Simulation summary

[LDA] SnGe6Pb (No. 156): unit cell dimension a = 4.143 Å, lattice parameter c = 13.73 Å, ρ = 6.196 g/cm3, average nearest-neighbor distance = 2.508 Å, shortest Sn–X distance (X in the first shell) = 2.574 Å, distance from tin to the furthest atom in its first coordination sphere = 2.642 Å
[PBEsol] ordered Ge0.5Si0.5O2 (No. 4), (001) plane strained biaxially by -1%: lowest optical-branch frequency at the BZ center (negative for an imaginary mode) = 65.24 cm⁻¹
[PBE+U] GdRh2Ni8Si2 (No. 129): mean atomic volume = 13 Å³ per atom
[r2SCAN] ordered ZnS0.625Se0.375 (No. 156), +2% (0001) biaxial strain, out-of-plane dimension fixed: electron effective mass = 0.16 m_e